Ba2Nb3O9Pb [P4/mmm]
functional: SevenNet-0 (machine-learned potential)
formation energy: -2.53 eV per atom

CuTa2 [P4/mmm]
functional: r²SCAN
remark: doubtful: it includes the strain energy of another functional's geometry
formation energy: 0.69 eV per atom

Hf4S5Se2Te [Cm]
functional: PET-OMat-S (machine-learned potential)
formation energy: -1.41 eV per atom

AuBa2Cl8Ga [P4mm]
functional: PBE+D3(BJ)
formation energy: -1.62 eV per atom

ordered In0.6Ga0.4P0.8As0.2 [R3m]
functional: MACE-MPA-0 (machine-learned potential)
formation energy: -0.28 eV per atom

ordered Cs0.5Na3.5NiO3 [C2/m]
functional: PBE+U
formation energy: -1.37 eV per atom

AgInSn [I4mm]
functional: PBE+D3(BJ)
formation energy: 0.01 eV per atom

BiSbTe3 [R3m]
functional: PBE
remark: doubtful: it includes the strain energy of another functional's geometry
formation energy: -0.16 eV per atom